Crystal, Case, Functional, Remark, Result
reaction [La(HSO4)(H2O)7]²⁺ + H2O = [La(SO4)(H2O)8]⁺ + H⁺ in water, "ligand, in any protonation state: sulfate", ωB97M-V/SMD//B3LYP-D4 with no outer waters and a literature proton hydration energy, this method missed its lab check; the method's mean absolute error on like measurements is 4.1 log units, ionisation constant pKa at 25 °C -1.7; standard reaction Gibbs energy at 25 °C -9.7 kJ mol⁻¹
aqueous deprotonation reaction [Y(C6H6O7)(H2O)5]⁺ → [Y(C6H5O7)(H2O)5] + H⁺, "ligand, in any protonation state: citrate", ωB97M-V/C-PCM//B3LYP-D4 with no outer waters and a literature proton hydration energy, the same calculation in ωB97M-V/SMD missed its lab check, ionisation constant pKa at 25 °C 1.2
the aqueous equilibrium [Hf(C6H4O2)2(H2O)3] ⇌ [Hf(C6H4O2)2(OH)(H2O)2]⁻ + H⁺, "ligand, in any protonation state: catecholate", PBE0-D3(BJ)/SMD//B3LYP-D4 with 12 explicit outer waters, the same calculation in ωB97M-V/SMD missed its lab check; the method's mean absolute error on like measurements is 2.2 log units, ionisation constant pKa at 25 °C 4.9
the aqueous equilibrium [Sc(C5H7O2)(H2O)5]²⁺ ⇌ [Sc(C5H7O2)(OH)(H2O)3]⁺ + H2O + H⁺, "ligand, in any protonation state: acetylacetonate", PBE0-D3(BJ)/SMD//B3LYP-D4 with 12 explicit outer waters, the same calculation in ωB97M-V/SMD missed its lab check; the method's mean absolute error on like measurements is 2.2 log units, ionisation constant pKa at 25 °C -1.2